crystal  system  functional  remark  result
a free-standing (-111) film of 6 cation layers cut from monoclinic (P21/c) HfO2  bare, doped with 1 Mg for Hf and 1 O vacancy per 44 Å² cell, dopants in the outermost cation layer  PBEsol on r²SCAN+rVV10 geometries  not checked against measurements  solution energy (taking up rock-salt MgO and giving off monoclinic HfO2) 0.245 eV per Mg; vacuum-level step change ΔΔE_vac (doped minus undoped, dopant side minus opposite side) -0.29 eV
unsupported (10-10) slab of corundum-type α-Al2O3 (space group R-3c) containing 8 cation layers  indexed on a 4.8 × 4.8 × 13.0 Å cell, 2×1 cell, bare, doped with 2 Mg for Al and 1 O vacancy per 123 Å² cell, dopants in the middle layers  PBEsol on r²SCAN+rVV10 geometries  not checked against measurements  solution energy (taking up rock-salt MgO and giving off corundum) 0.715 eV per Mg; doping-induced change in vacuum-level offset (absolute value) 0.08 eV